Within PBE0-D3(BJ)//ωB97X-D3(BJ), an intermediate in the oxidative addition reaction IrCl3 + SiH2Cl2 → Ir(SiH2Cl)Cl4 in the gas phase (triplet, with both the old and the new bonds, off the path) (remark: not checked against measurements; strong spin-orbit coupling is left out) is found to have an enthalpy at 298 K relative to the separated reactants of -47.6 kJ/mol.

the entrance-channel complex of the gas-phase BBr3 + CH3CH(CH3)OH → BBr2OCH(CH3)2 + HBr protolysis (singlet spin state) was studied in ωB97M-V//ωB97X-D3(BJ) (remark: not checked against measurements), where its enthalpy at 298 K relative to the separated reactants equals -71.4 kJ/mol.

the reactant complex of the gas-phase protolysis Rh(OH)Cl2 + H2O → Rh(OH)2Cl + HCl (singlet) was studied in PBE0-D3(BJ)//ωB97X-D3(BJ) (remark: not checked against measurements; a ground state's spin is unsure), where its enthalpy at 298 K relative to the separated reactants equals -84.9 kJ/mol.

the product complex of the gas-phase abstraction Pt(CH3)2(cod) + F → Pt(cyclo[CH2CH2CHCHCH2CHCHCH])(CH3)2 + HF (doublet; cod: 1,5-cyclooctadiene) was studied in ωB97M-V//ωB97X-D3(BJ) (remark: not checked against measurements), where its enthalpy at 298 K relative to the separated reactants equals -216.9 kJ/mol.

an intermediate of the gas-phase ligand exchange MoHCp(CO)3 + AlCl3 → MoHCl(CO)3 + AlCpCl2 (spin multiplicity 1, containing both the breaking and the forming bonds) was studied in ωB97M-V//ωB97X-D3(BJ) (remark: not checked against measurements), where its enthalpy at 298 K relative to the separated reactants equals 21.4 kJ/mol.

Within PW6B95-D3(BJ)//ωB97X-D3(BJ), the reactant complex of the gas-phase protolysis Ta(OH)2Br3 + H2O → Ta(OH)3Br2 + HBr (singlet) (remark: not checked against measurements) is found to have an enthalpy at 298 K relative to the separated reactants of -67.2 kJ/mol.

the reactant complex of the gas-phase reaction Hf(CH3O)3Cp + SiH(OSiH3)3 → HfH(CH3O)3 + Si(OSiH3)3(cyclo[CHCHCHCHCH]) (singlet; second reactant: a molecular model of a hydride; surface modeled: silica) was studied in PBE0-D3(BJ)//ωB97X-D3(BJ) (remark: not checked against measurements), where its enthalpy at 298 K relative to the separated reactants equals -48.3 kJ/mol.

Within PW6B95-D3(BJ)//ωB97X-D3(BJ), the product complex of the gas-phase silylation WH2Cp2 + Si2Cl6 → WH(SiCl3)Cp2 + SiHCl3 (singlet) (remark: not checked against measurements) is found to have an enthalpy at 298 K relative to the separated reactants of -117.9 kJ/mol.

the reactant complex of the gas-phase protolysis YCp3 + CH3OH → Y(CH3O)Cp2 + CpH (singlet spin state) was studied in r2SCAN-D4//ωB97X-D3(BJ) (remark: not checked against measurements), where its enthalpy at 298 K relative to the separated reactants equals -61.3 kJ/mol.

the reactant-side complex (gas-phase insertion, BBr3 + SiHCl → BBr2SiHBrCl) (singlet spin state) was studied in r2SCAN-D4//ωB97X-D3(BJ) (remark: not checked against measurements), where its enthalpy at 298 K relative to the separated reactants equals -93.4 kJ/mol.

Within r2SCAN-D4//ωB97X-D3(BJ), the product complex of the gas-phase ligand exchange MoO2(acac)2 + SiH(CH3)3 → MoH(O)2(acac) + Si(CH3)3(OC(CH3)(CHC(CH3)(O))) (singlet; acac: acetylacetonate) (remark: not checked against measurements) is found to have an enthalpy at 298 K relative to the separated reactants of 16.8 kJ/mol.

Within r2SCAN-D4//ωB97X-D3(BJ), the reactant complex of the gas-phase ligand exchange Pt(CH3)3Cp + AlCl3 → Pt(CH3)2CpCl + Al(CH3)Cl2 (singlet spin state) (remark: not checked against measurements) is found to have an enthalpy at 298 K relative to the separated reactants of -98.1 kJ/mol.